Q: What does HSE06 give for Tl4PbO3 in P3m1?
A: The magnetic moment is 0.00 μB/atom.

Task: estimate the HSEsol result for cesium monoantimonide (CsSb) in P41.
Answer: magnetic moment 0.00 μB/atom